- β-trisilicon tetranitride, under biaxial strain of +2.25% in the (11-20) plane: GFN1-xTB (tight binding) CBM effective mass 1.39 mₑ [measured: Si3N4 (amorphous): electron mass 0.5 m_e (film, approximate value)]
- monoclinic GaAlO3 [Cm, #8]: DFT-LDA CBM effective mass 0.33 mₑ
- trigonal ordered AlSe0.5S0.5 [P3m1, #156], at 4.5 gigapascals: r2SCAN+rVV10 CBM effective mass 0.77 mₑ
- orthorhombic disilver sulfate: r2SCAN meta-GGA CBM effective mass 0.47 mₑ
- cubic BaZrO3 [Pm-3m]: r2SCAN meta-GGA CBM effective mass 0.51 mₑ
- cubic rubidium trifluorocadmate, under +0.75% shear between [001] and [110]: DFT (PBEsol) CBM effective mass 0.42 mₑ
- orthorhombic chromic anhydride [Ama2, #40], (001) biaxial strain, ε_∥ = -3.6%, ε_⊥ = 0: PBE+D3(BJ) (remark: doubtful: the k-points may have missed a band edge, or a crossing of bands) CBM effective mass 5.46 mₑ
- rhombohedral scandium orthoaluminate [R32, #155]: r2SCAN meta-GGA CBM effective mass 2.02 mₑ
- rhombohedral CdAl4As4S [R3m, #160]: r2SCAN meta-GGA CBM effective mass 0.34 mₑ
- trigonal AgCuBr2 [P3m1, #156], under biaxial strain of +1.5% in the (0001) plane: PW91 CBM effective mass 0.15 mₑ
- YSc3In3N7 [I4mm], +1.8% shear strain between [110] and [001]: DFT (PBE) (remark: doubtful: the gap is so narrow that the bands may be inverted) CBM effective mass 0.23 mₑ
- orthorhombic Ag2Na2Cl3Br [Pmm2, #25]: DFT (PBE) CBM effective mass 0.34 mₑ